compound & space group & case & method & remark & result \\
\hline
trigonal Cu2Se2Sr & P-3m1, No. 164 & - & LDA (VWN) & - & CBM effective mass 0.07 mₑ \\
monoclinic Au2Ba2Zn & C2/m, No. 12 & under biaxial strain of +0.8% in the (001) plane & WC & - & mean density of states in a window of roughly ±0.2 eV centred on EF 0.639 states/eV per atom \\
hexagonal SnYZn & P6_3/mmc, No. 194 & ε_biax = +1% in the (0001) plane, all other strains zero & vdW-DF3-opt2 & - & calculated band gap Eg 0.0 eV \\
monoclinic As3Mo2 & C2/m, No. 12 & under biaxial strain of +1.6% in the (001) plane & MS-B86bl & - & mean density of states in a window of roughly ±0.2 eV centred on EF 0.410 states/eV per atom \\
tetragonal ordered Ir2Mg0.5Zn0.5Ti & I4/mmm, No. 139 & - & DFT (LDA) & - & mean density of states in a window of roughly ±0.2 eV centred on EF 0.154 states/eV per atom \\
S2W & - & freestanding sheet, in-plane strain: +1%, biaxial & DFT (LDA) & - & total energy per atom referenced to zero strain 2.983 meV per atom; average in-plane stress σ2D (+ tensile, − compressive) 1.851 N/m \\
orthorhombic NiO3Se & Pnma, No. 62 & under biaxial strain of -4.5% in the (001) plane & DFT (r2SCAN) & not the ground state; doubtful & CBM effective mass 2.30 mₑ \\
hexagonal Mo2Se2Te4W & P-6m2, No. 187 & - & rev-vdW-DF2 & - & average volume per atom 24 Å3/atom \\
tetragonal CdNi3 & I4/mmm, No. 139 & lattice parameters set to Ni3Zn values & DFT (r2SCAN) & - & calculated band gap Eg 0.0 eV \\
tetragonal CuMo8 & I4/mmm, No. 139 & - & DFT (r2SCAN) & - & mean density of states in a window of roughly ±0.2 eV centred on EF 0.740 states/eV per atom; Hill shear modulus 84.09 GPa; Young's modulus E in the Hill approximation 226.9 GPa; elastic tensor component C11 351.0 GPa; elastic tensor component C12 210.9 GPa; elastic tensor component C13 176.0 GPa \\
Sn3Pb3C4Ge2 & Pmm2 & - & DFT (PBEsol) & - & average volume per atom 21 Å3/atom \\
triclinic ordered MgSiSb0.5P0.5As & P1, No. 1 & - & hybrid DFT (HSE06) & - & ΔEf -0.3 eV/atom \\
MnIrCoPb & F-43m & on the lattice of MnIrCoGe & TPSS & - & mean density of states in a window of roughly ±0.2 eV centred on EF 0.232 states/eV per atom; ⟨vF⟩ 7.097 10⁵ m/s; spin polarization ratio near the Fermi energy 90.43 %; maximum site-projected spin moment 3.280 Bohr magnetons \\
Y2ScGaN4 & Fmmm & - & hybrid DFT (HSE06) & - & calculated band gap Eg 1.6 eV \\
Mg5BeNiO8 & Immm & - & r²SCAN+rVV10 & - & harmonic average of the effective mass of holes over crystal directions 2.647 mₑ \\
Nb2ReTe6 & C2/m & - & r²SCAN+D3(BJ) & - & calculated band gap Eg 0.0 eV \\
tetragonal Al2Be8CoIr & P-4m2, No. 115 & - & TASK & - & calculated band gap Eg 0.6 eV \\
rhombohedral AgCl6MnSnTl & R3, No. 146 & - & MACE-MPA-0 (machine-learned potential) & - & min. optical phonon freq. at Γ (imag. as negative) 29.71 cm⁻¹ \\
tetragonal ordered Ba0.5Ca0.5SnO3 & P4/mmm, No. 123 & - & v2-sregTM & doubtful & harmonic average of the effective mass of holes over crystal directions 1.030 mₑ \\
CsMg2Cu2As3 & Pmmm & - & TASK & - & mean density of states in a window of roughly ±0.2 eV centred on EF 0.451 states/eV per atom \\
tetragonal LaMnNSi & P4/nmm, No. 129 & AFM, alternating (110) planes & DFT (PBEsol) & - & mean density of states in a window of roughly ±0.4 eV centred on EF 0.557 states/eV per atom; maximum site-projected spin moment 1.520 Bohr magnetons; energy difference ΔE with respect to the ferromagnetically initialised state 74.73 meV per Mn atom \\
CGa4F6O & R3m & at 1 GPa & DFT (LDA) & - & average volume per atom 15 Å3/atom \\
rhombohedral AlCu3Ni3Rh & R3m, No. 160 & - & DFT (r2SCAN) & - & average volume per atom 12 Å3/atom \\
hexagonal GaMg2 & P-62c, No. 190 & - & mBEEF & - & mean density of states in a window of roughly ±0.4 eV centred on EF 0.350 states/eV per atom \\